With r2SCAN+rVV10, we obtain for ZrO2 with the monoclinic P21/c structure and dual cation substitution by Ca (6.25%) and Mo (6.25%) (stress-free, one quasi-random Zr28Ca2Mo2O64 cell) an effective coordination number (ECN) of Ca of 6.7, an average first-shell bond length of Ca of 2.289 Å, an effective coordination number (ECN) of Zr of 6.6, an average first-shell bond length of Zr of 2.139 Å, an effective coordination number (ECN) of Mo of 6.0 and an average first-shell bond length of Mo of 1.958 Å.